DFT results

Compound & Space group & Method & Result \\
\hline
ScPdSi2 & Cmcm & DFT (r2SCAN) & zz component of the Sc electric-field-gradient tensor in its principal axis system 2.14 ×10²¹ V/m²; η$_{Q}$(Sc) 0.14; Sc NQCC (absolute value) 11.4 MHz; highest Sc NQR frequency 2.43 MHz; zz component of the Pd electric-field-gradient tensor in its principal axis system -5.65 ×10²¹ V/m²; η$_{Q}$(Pd) 0.05 \\
Ba$_{2}$Mn$_{3}$(SeO$_{3}$)$_{6}$ & P2$_{1}$/c & r²SCAN+U & zz component of the Ba electric-field-gradient tensor in its principal axis system 4.09 ×10²¹ V/m²; η$_{Q}$(Ba) 0.80; Ba NQCC (absolute value) 23.4 MHz; highest Ba NQR frequency 12.9 MHz \\
Sm$_{2}$Ni$_{2}$In & Cmmm & DFT (r2SCAN) & zz component of the Ni electric-field-gradient tensor in its principal axis system 5.25 ×10²¹ V/m²; η$_{Q}$(Ni) 0.56; Ni NQCC (absolute value) 20.6 MHz; highest Ni NQR frequency 10.8 MHz; zz component of the In electric-field-gradient tensor in its principal axis system -10.7 ×10²¹ V/m²; η$_{Q}$(In) 0.31 \\
BaFe$_{2}$Al$_{9}$ & P6/mmm & DFT (r2SCAN) & zz component of the Ba electric-field-gradient tensor in its principal axis system -0.88 ×10²¹ V/m²; η$_{Q}$(Ba) 0.00; Ba NQCC (absolute value) 5.04 MHz; highest Ba NQR frequency 2.52 MHz; zz component of the Fe electric-field-gradient tensor in its principal axis system 2.05 ×10²¹ V/m²; η$_{Q}$(Fe) 0.00 \\
NaCrP$_{2}$S$_{7}$ & C2 & DFT (r2SCAN) & zz component of the Na electric-field-gradient tensor in its principal axis system -0.60 ×10²¹ V/m²; η$_{Q}$(Na) 0.33; Na NQCC (absolute value) 1.51 MHz; highest Na NQR frequency 0.771 MHz; zz component of the Cr electric-field-gradient tensor in its principal axis system -1.26 ×10²¹ V/m²; η$_{Q}$(Cr) 0.00 \\
Dy$_{3}$Cu$_{4}$Ge$_{4}$ & Immm & DFT (r2SCAN) & zz component of the Cu electric-field-gradient tensor in its principal axis system -1.73 ×10²¹ V/m²; η$_{Q}$(Cu) 0.73; Cu NQCC (absolute value) 9.22 MHz; highest Cu NQR frequency 5.00 MHz \\
Zn$_{2}$CoBr$_{6}$ & Ibam & r²SCAN+U+rVV10 & zz component of the Zn electric-field-gradient tensor in its principal axis system 1.42 ×10²¹ V/m²; η$_{Q}$(Zn) 0.50; Zn NQCC (absolute value) 4.17 MHz; highest Zn NQR frequency 1.20 MHz; zz component of the Co electric-field-gradient tensor in its principal axis system 3.07 ×10²¹ V/m²; η$_{Q}$(Co) 0.60 \\
Cs$_{2}$MnPu$_{2}$Se$_{6}$ & C2/m & r²SCAN+rVV10 & zz component of the Cs electric-field-gradient tensor in its principal axis system -12.8 ×10²¹ V/m²; η$_{Q}$(Cs) 0.01; Cs NQCC (absolute value) 1.06 MHz; highest Cs NQR frequency 0.227 MHz; zz component of the Mn electric-field-gradient tensor in its principal axis system 0.50 ×10²¹ V/m²; η$_{Q}$(Mn) 0.48 \\
(C$_{10}$H$_{10}$N$_{2}$)(C$_{4}$O$_{4}$) & P$\bar{1}$ & r²SCAN+rVV10 & zz component of the N electric-field-gradient tensor in its principal axis system -2.98 ×10²¹ V/m²; η$_{Q}$(N) 0.41; N NQCC (absolute value) 1.47 MHz; highest N NQR frequency 1.26 MHz \\
Ca$_{3}$Ga$_{2}$Si$_{2}$ & C2/m & DFT (r2SCAN) & zz component of the Ga electric-field-gradient tensor in its principal axis system -2.29 ×10²¹ V/m²; η$_{Q}$(Ga) 0.43; Ga NQCC (absolute value) 9.46 MHz; highest Ga NQR frequency 4.87 MHz; zz component of the Si electric-field-gradient tensor in its principal axis system 2.86 ×10²¹ V/m²; η$_{Q}$(Si) 0.03 \\
GdNi$_{4}$B & P6/mmm & DFT (r2SCAN) & zz component of the B electric-field-gradient tensor in its principal axis system -0.52 ×10²¹ V/m²; η$_{Q}$(B) 0.00; B NQCC (absolute value) 0.510 MHz; highest B NQR frequency 0.255 MHz \\
Nb$_{4}$InC$_{3}$ & P6$_{3}$/mmc & DFT (r2SCAN) & zz component of the In electric-field-gradient tensor in its principal axis system -21.8 ×10²¹ V/m²; η$_{Q}$(In) 0.00; In NQCC (absolute value) 406 MHz; highest In NQR frequency 67.7 MHz \\
C$_{13}$H$_{19}$NO$_{6}$ & P2$_{1}$ & r²SCAN+rVV10 & zz component of the N electric-field-gradient tensor in its principal axis system -8.74 ×10²¹ V/m²; η$_{Q}$(N) 0.25; N NQCC (absolute value) 4.32 MHz; highest N NQR frequency 3.51 MHz \\
KLi2I3 & P-4m2 & r²SCAN+rVV10 & zz component of the K electric-field-gradient tensor in its principal axis system -0.105 ×10²¹ V/m²; η$_{Q}$(K) 0.00; K NQCC (absolute value) 0.153 MHz; highest K NQR frequency 0.077 MHz; zz component of the Li electric-field-gradient tensor in its principal axis system -0.011 ×10²¹ V/m²; η$_{Q}$(Li) 0.71 \\
Hf5VFe4 & P4/mmm & DFT (r2SCAN) & zz component of the V electric-field-gradient tensor in its principal axis system 3.84 ×10²¹ V/m²; η$_{Q}$(V) 0.00; V NQCC (absolute value) 4.83 MHz; highest V NQR frequency 1.03 MHz \\
YCo$_{6}$Si$_{6}$ & P6/mmm & DFT (r2SCAN) & zz component of the Y electric-field-gradient tensor in its principal axis system -2.65 ×10²¹ V/m²; η$_{Q}$(Y) 0.00; zz component of the Co electric-field-gradient tensor in its principal axis system -2.35 ×10²¹ V/m²; η$_{Q}$(Co) 0.18; Co NQCC (absolute value) 23.9 MHz; highest Co NQR frequency 5.11 MHz \\
CsMo$_{3}$O$_{8}$ & P$\bar{3}$m1 & r²SCAN+U & zz component of the Cs electric-field-gradient tensor in its principal axis system -3.97 ×10²¹ V/m²; η$_{Q}$(Cs) 0.01; Cs NQCC (absolute value) 0.330 MHz; highest Cs NQR frequency 0.071 MHz \\
trigonal YCuZnAs2 & P3m1 & DFT (r2SCAN) & zz component of the Y electric-field-gradient tensor in its principal axis system 0.58 ×10²¹ V/m²; η$_{Q}$(Y) 0.00; zz component of the Cu electric-field-gradient tensor in its principal axis system 1.77 ×10²¹ V/m²; η$_{Q}$(Cu) 0.00; Cu NQCC (absolute value) 9.44 MHz; highest Cu NQR frequency 4.72 MHz \\
K$_{3}$Na(SeO$_{4}$)$_{2}$ (tripotassium sodium diselenate) & C2/c & DFT (r2SCAN) & zz component of the Na electric-field-gradient tensor in its principal axis system -0.198 ×10²¹ V/m²; η$_{Q}$(Na) 0.64; Na NQCC (absolute value) 0.498 MHz; highest Na NQR frequency 0.265 MHz; zz component of the Se electric-field-gradient tensor in its principal axis system -2.58 ×10²¹ V/m²; η$_{Q}$(Se) 0.47 \\
pyrite-type tin(IV) oxide & Pa$\bar{3}$ & DFT (r2SCAN) & zz component of the Sn electric-field-gradient tensor in its principal axis system 10.7 ×10²¹ V/m²; η$_{Q}$(Sn) 0.00; zz component of the O electric-field-gradient tensor in its principal axis system -10.6 ×10²¹ V/m²; η$_{Q}$(O) 0.00; O NQCC (absolute value) 6.58 MHz; highest O NQR frequency 1.97 MHz \\
La$_{2}$Rh$_{5}$InSi$_{2}$ & P4/mbm & DFT (r2SCAN) & zz component of the La electric-field-gradient tensor in its principal axis system 20.7 ×10²¹ V/m²; η$_{Q}$(La) 0.29; La NQCC (absolute value) 103 MHz; highest La NQR frequency 21.9 MHz; zz component of the In electric-field-gradient tensor in its principal axis system 7.38 ×10²¹ V/m²; η$_{Q}$(In) 0.00 \\
GdZn$_{3}$N$_{3}$ & P6$_{3}$/mmc & DFT (r2SCAN) & zz component of the Gd electric-field-gradient tensor in its principal axis system 0.118 ×10²¹ V/m²; η$_{Q}$(Gd) 0.11; Gd NQCC (absolute value) 3.61 MHz; highest Gd NQR frequency 1.81 MHz \\
SrSn2 & P63mc & DFT (r2SCAN) & zz component of the Sr electric-field-gradient tensor in its principal axis system -0.04 ×10²¹ V/m² \\
Y$_{12}$Co$_{6}$Sb & Im$\bar{3}$ & DFT (r2SCAN) & zz component of the Sb electric-field-gradient tensor in its principal axis system 0.00 ×10²¹ V/m² \\
C$_{16}$H$_{16}$CaO$_{5}$S & Cmc2$_{1}$ & r²SCAN+rVV10 & zz component of the Ca electric-field-gradient tensor in its principal axis system -1.44 ×10²¹ V/m²; η$_{Q}$(Ca) 0.79; Ca NQCC (absolute value) 1.42 MHz; highest Ca NQR frequency 0.285 MHz; zz component of the S electric-field-gradient tensor in its principal axis system -20.4 ×10²¹ V/m²; η$_{Q}$(S) 0.42 \\
Ce$_{6}$Ni$_{6}$P$_{17}$ & I$\bar{4}$3m & DFT (r2SCAN) & zz component of the Ni electric-field-gradient tensor in its principal axis system -3.30 ×10²¹ V/m²; η$_{Q}$(Ni) 0.02; Ni NQCC (absolute value) 12.9 MHz; highest Ni NQR frequency 6.46 MHz \\
U$_{3}$Co$_{3}$Sb$_{4}$ & I$\bar{4}$3d & DFT (r2SCAN) & zz component of the Co electric-field-gradient tensor in its principal axis system -0.81 ×10²¹ V/m²; η$_{Q}$(Co) 0.00; Co NQCC (absolute value) 8.23 MHz; highest Co NQR frequency 1.76 MHz; zz component of the Sb electric-field-gradient tensor in its principal axis system -7.36 ×10²¹ V/m²; η$_{Q}$(Sb) 0.00 \\
W$_{2}$NI$_{8}$ & P$\bar{1}$ & r²SCAN+U+rVV10 & zz component of the W electric-field-gradient tensor in its principal axis system -17.6 ×10²¹ V/m²; η$_{Q}$(W) 0.05; zz component of the N electric-field-gradient tensor in its principal axis system -4.79 ×10²¹ V/m²; η$_{Q}$(N) 0.37; N NQCC (absolute value) 2.37 MHz; highest N NQR frequency 1.99 MHz \\
SnGeSe$_{3}$ & P$\bar{3}$1m & r²SCAN+rVV10 & zz component of the Sn electric-field-gradient tensor in its principal axis system 0.04 ×10²¹ V/m²; zz component of the Ge electric-field-gradient tensor in its principal axis system -5.27 ×10²¹ V/m²; η$_{Q}$(Ge) 0.00; Ge NQCC (absolute value) 25.0 MHz; highest Ge NQR frequency 4.16 MHz; zz component of the Se electric-field-gradient tensor in its principal axis system 22.6 ×10²¹ V/m² \\
Zr$_{6}$RuSb$_{2}$ & P$\bar{6}$2m & DFT (r2SCAN) & zz component of the Ru electric-field-gradient tensor in its principal axis system 16.8 ×10²¹ V/m²; η$_{Q}$(Ru) 0.00; Ru NQCC (absolute value) 187 MHz; highest Ru NQR frequency 56.0 MHz; zz component of the Sb electric-field-gradient tensor in its principal axis system 0.35 ×10²¹ V/m²; η$_{Q}$(Sb) 0.00 \\
CaMg2Pt & Pnma & DFT (r2SCAN) & zz component of the Ca electric-field-gradient tensor in its principal axis system 3.41 ×10²¹ V/m²; η$_{Q}$(Ca) 0.82; Ca NQCC (absolute value) 3.36 MHz; highest Ca NQR frequency 0.669 MHz; zz component of the Mg electric-field-gradient tensor in its principal axis system 2.32 ×10²¹ V/m²; η$_{Q}$(Mg) 0.73 \\
ZnTeF6 & R-3 & DFT (r2SCAN) & zz component of the Zn electric-field-gradient tensor in its principal axis system -0.57 ×10²¹ V/m²; η$_{Q}$(Zn) 0.00; Zn NQCC (absolute value) 1.67 MHz; highest Zn NQR frequency 0.502 MHz; zz component of the Te electric-field-gradient tensor in its principal axis system -1.02 ×10²¹ V/m²; η$_{Q}$(Te) 0.00 \\